First-principles data

r²SCAN run on cubic In2O3, Li dopant on an In site (Li(In)), defect charge -2, In site with CN = 6, host d(In–O) = 2.13–2.23 Å (remark: such values missed their lab check, which had only other elements) finished: mean initial-state In 3d binding energy shift of 2 atoms at 3.3 Å from the defect centre, relative to the pristine crystal = -0.85 eV, mean initial-state In 3d binding energy shift of 4 atoms at 3.4 Å from the defect centre, relative to the pristine crystal = -0.86 eV, mean initial-state In 3d binding energy shift of 3 atoms at 3.7 Å from the defect centre, relative to the pristine crystal = -0.65 eV